Computed values

We ran HISS on the (10-10) face of dimolybdenum carbide (Mo₂C) (P-31m) (18.0 Å film) and found that its work function Φ is 4.6 eV. As measured, Mo2C (phase not stated) has a work function of 4.74 eV.